DFT results

Formula  Space group  Case  Method  Remark  Result
Hf<sub>5</sub>TiN<sub>6</sub>  P4/mmm, no. 123  +1% uniaxial deformation along [100]  PBEsol  -  near-Fermi-level density of states (DOS, window half-width ≈ 0.4 eV) 0.334 states/eV per atom; total energy per atom referenced to zero strain 1.246 meV atom⁻¹; applied uniaxial stress (σ > 0 for tension) 3.697 GPa
Na<sub>2</sub>TaSbO<sub>6</sub>  R-3, no. 148  at a pressure of 9 GPa  SevenNet-0+D3(BJ) (machine-learned potential)  -  average volume per atom 11 Å³ per atom
Sc<sub>2</sub>MnFeSi<sub>2</sub>  P-4m2, no. 115  -  PBEsol  -  magnetization M 0.5 μ_B/atom
HfZrC2  R-3m  +2% biaxial strain in the (0001) plane  PBEsol  without LO-TO splitting  ω<sub>max</sub>(Γ) 660 cm⁻¹